| formula | system | theory | net Hirshfeld spin population at the F site | lowest spin population on an individual bromine atom from Hirshfeld analysis | highest Hirshfeld atomic spin density on any Br atom | net Hirshfeld spin population at the I site |
|---|---|---|---|---|---|---|
| gaseous SiFBr2I⁺ | doublet, cation of: dibromofluoroiodosilane | ωB97X-D3(BJ) | 0.00 | 0.00 | 0.28 | 0.72 |